Simulation summary

r2SCAN run on SrMgF4 in I41/a finished: electron density-of-states effective mass = 0.54 m_0, effective conduction band density of states (300 K) = 9.9e+18 cm^-3, energy separation between the two lowest conduction bands = 2.45 eV, hole mass = 13 m_0, valence band DOS mass = 25 m_0, N_V (300 K) = 3.1e+21 cm^-3